formula	method	remark	result
tetragonal zirconia-structured ZrO2(001)–Na(110) interface	r2SCAN+rVV10	this method failed a lab check: a work of adhesion's change between two substrates	W_sep 0.77 J/m²; adhesion work (no more than twice the surface energy of the metal) 0.53 J/m²; equilibrium contact angle 0 deg
P-3m1 Ta2C(10-10) on P41212 Ti5Si4(001)	r2SCAN+rVV10	-	W_sep 5.29 J/m²; minimum interfacial distance 1.87 Å; ΔΦ (film relative to the substrate) -0.23 eV
Cu2HgSiSe4(110) deposited on triclinic HfZrO4(101) [baddeleyite (-101)]	r2SCAN+rVV10	-	W_sep 0.55 J/m²; minimum interfacial distance 1.95 Å; interface dipole (ID) -0.06 eV
Ge(110) deposited on SiB3(110)	r2SCAN+rVV10	-	W_sep 2.42 J/m²; minimum interfacial distance 2.03 Å; interface dipole (ID) 0.45 eV
LaSe(100) deposited on TiO(20-1)	r2SCAN+rVV10	-	W_sep 1.17 J/m²; minimum interfacial distance 2.49 Å; ΔΦ (film relative to the substrate) -0.24 eV
polar orthorhombic ZrO2(100) deposited on K3OI(100)	r2SCAN+rVV10	-	W_sep 2.01 J/m²; minimum interfacial distance 2.04 Å; interface dipole (ID) 4.13 eV
LuMg(100) deposited on W5Si3(110)	r2SCAN+rVV10	-	W_sep 3.36 J/m²; minimum interfacial distance 2.62 Å; ΔΦ (film relative to the substrate) -1.48 eV
Pbam Pb3O4(110) on P63/mmc MoSe2(0001)	r2SCAN+rVV10	-	W_sep 0.34 J/m²; minimum interfacial distance 3.46 Å; interface dipole (ID) -0.07 eV